formula  symmetry  case  functional  remark  net spin moment of the cell [μB]  largest spin moment on one atom [μB]
ordered AlP₀.₂₅As₀.₂₅Sb₀.₅  R3m  neutral Al vacancy (next to 1 As and 3 Sb), 32-atom cell  PBE+D3  doubtful  0.099  0.037
double perovskite Ba2NiMoO6  Fm-3m  neutral Ba vacancy, 30-atom cell  PBE  -  6.003  1.598
Mg₂TiGeO₆  R3  neutral Mg-on-Ti antisite defect, 40-atom cell  PBE  -  2  0.185
ordered Hf₀.₅Ti₀.₅VO₄  Cm  neutral vanadium vacancy (5-fold site), 36-atom cell  PBEsol  -  1  0.454